Simulation summary

compound & symmetry & case & method & remark & result \\
\hline
aqueous-phase scission of the germanium–oxygen bond in Ge(OGeH3)(OH)2-OGeH3 (a molecular model for GeO2) by H3PO4 & - & plus 3 explicit H2O, etchant conc. 1 M, proceeding associatively & PBE0-D3(BJ)/SMD//B3LYP-D4 & this method missed its lab check & overall free-energy barrier ΔG‡ (25 °C, largest climb from the reactants or any earlier minimum) 33.0 kJ/mol; decadic logarithm of the Eyring–Polanyi rate per bond in s⁻¹ at 25 °C with etchant at 1 mol dm⁻³ 7.0 \\
Ru(0001) slab with an ordered (2×2) overlayer of O adatoms in threefold hcp positions (¼ monolayer) & - & C atom (bonded to H and 2 C, and to O of the surface) of intact adsorbed CpH, θ = 0.99 nm⁻² & RPBE ΔSCF on r2SCAN+rVV10 geometries & its lab check passed, but had no case like this; a bond of the surface opens & C 1s core-level binding energy (CLBE, Fermi-level reference, aligned to one measured peak) 285.65 eV \\
amorphous ternary oxide containing gallium and zinc in a mole ratio of 1 to 5 & - & O atom (bonded to 4 Zn; 3.92 Å from the defect) at interstitial H (charge -1; as a hydroxyl; nearest metals Zn at 2.5 Å, Zn at 2.5 Å, Zn at 3.3 Å, Zn at 3.4 Å and Zn at 3.6 Å) & DFT-r2SCAN & such values missed their lab check; a learned potential made the glass; it may ionize in a larger cell; metals trap two of the electrons, and in HSE06 such forms are almost never as stable as charge +1 & ¹⁷O NMR quadrupolar coupling parameter C_Q 1.75 MHz; asymmetry parameter η of the electric field gradient tensor 0.49 \\
amorphous In-Ga-Zn oxide (In:Ga:Zn = 1:2:1) & - & H atom (of a hydroxyl; nearest O at 0.969 and 2.73 Å; its O has Ga at 1.88 Å (which has 4 O), Zn at 2.07 Å (4 O)) at interstitial H (charge -1; as a hydroxyl; nearest metals Ga at 2.4 Å, Zn at 2.6 Å, In at 3.0 Å, Ga at 3.1 Å and Ga at 3.5 Å) & HSE06 on r2SCAN geometries & such values missed their lab check, which had only other elements; a learned potential made the glass; it may ionize in a larger cell; metals trap two of the electrons, and in HSE06 such forms are almost never as stable as charge +1 & quadrupolar coupling C_Q(²H) 0.296 MHz; asymmetry parameter η of the electric field gradient tensor 0.07 \\
wurtzite aluminium nitride & P63mc, #186 & technetium dopant on an aluminum site, total spin moment of 1 μB in the +1 charge state and 0 μB in the 0 charge state & HISS & such barriers missed their lab check, and real ones can be far lower & Marcus-theory energy barrier to electron capture, initial charge +1 2.40 eV; Marcus barrier for hole capture in charge state 0 2.04 eV \\
zinc-blende cadmium(II) telluride & - & tellurium interstitial, total spin moment of 0 μB in the +2 charge state and 1 μB in the +1 charge state & DD-r2SCAN & the same atoms are lower as another defect & (+2/+1) CTL above the VBM 0.11 eV; (+2/+1) CTL below the CBM 1.68 eV \\
gas-phase dissociative electron attachment e⁻ + Sc(NH2)(OEt)2 → Sc(NH2)(OEt)⁻ + OEt & - & - & CCSD(T)//ωB97X-D3(BJ) & not checked against measurements; a structure keeps a stray imaginary mode & thermochemical threshold at 0 K 4.34 eV \\
hydroxylated m-HfO2(-111) with 2.3 terminal and 2.3 bridging OH groups per nm² & - & band of the bend of OH bonded to two Hf (the lower in wavenumber of 2 such; 2 modes per cell) at the reacting site before the step O-H* + MoF6 → O-MoF5* + HF, 1.3 nm² surface cell & DFT-PBEsol & such values missed their lab check in r2SCAN+rVV10; other bonds also changed, which the equation doesn't show & ω_harm (intensity-weighted mean) 1014 cm^-1 \\
gas-phase abstraction Cu(P(CH3)3)(acac) + Cl → Cu(P(CH2)(CH3)2)(acac) + HCl & - & acac: acetylacetonate & ωB97X-D3(BJ) & - & activation entropy at 298 K and 1 bar relative to the separated reactants on the doublet surface -125.3 J/(mol K); ΔZPE‡ (doublet, relative to separated reactants) -17.2 kJ/mol \\
gas-phase reaction Pt(acac)2 + BCl3 → Pt(acac)Cl + BCl2OC(CH3)(CHC(CH3)(O)) & - & acac: acetylacetonate & PBE0-D3(BJ)//ωB97X-D3(BJ) & not checked against measurements & H(TS) − ΣH(isolated starting reactants) at 298 K for step 2 of 2 on the singlet path -2.4 kJ/mol \\
IrCp(CO)2 adsorbed on Ir(111) precovered with 7.4 O per nm² & - & 1.61 nm² cell & r2SCAN+rVV10//rev-vdW-DF2 & the same calculation in rev-vdW-DF2 missed its lab check on clean surfaces & adsorption energy E_ads (negative = bound) -2.88 eV \\
dissociation of adsorbed CH3CH2OH into adsorbed CH3CHOH and H on (CH3)3CN-precovered Mo(110) (2.9 (CH3)3CN per nm²) & - & supercell area of 1.75 nm² & optB88-vdW//rev-vdW-DF2 & not checked against measurements & reaction energy at infinite separation of the adsorbed species -0.36 eV \\
NbSi2 & P6222 & Co migration by the interstitial mechanism & PBEsol on r2SCAN geometries & not checked against measurements & migration barrier E_m (∥ [100]) 2.48 eV; 3D migration barrier 2.53 eV; solution energy at the highest saddle point, relative to bulk Co 3.45 eV \\
niobium trialuminide & I4/mmm, #139 & sulfur trapped by the niobium vacancy, S at a site neighboring 8 Al & DFT-r2SCAN & rough, from a coarse k-mesh & relaxation volume ΔV_rel 6.4 Å^3 \\
SiH3(NMe2) adsorbed on α-quartz SiO2(10-10) with 7.6 vicinal silanols per nm² & - & coverage 0.76 × 10¹⁴ cm⁻², molecular state & RPBE-D3//r2SCAN+rVV10 & the same calculation in r2SCAN+rVV10 missed its lab check & adsorption energy (negative if bound) -0.70 eV \\
monoclinic zirconium(IV) oxide & P21/c, #14 & strontium dopant on a zirconium site, total magnetic moment 0 μB for q = 0 and 1 μB for q = -1, metastable configuration at q = 0 & DFT-HSE06 & one charge is never the lowest (negative U); the carrier changes its orbital on the way; from an extrapolated curve; such barriers missed their lab check, and real ones can be far lower & classical electron capture barrier at charge 0 from the configuration coordinate diagram 0.00 eV; Marcus-theory energy barrier to electron capture, initial charge 0 0.04 eV \\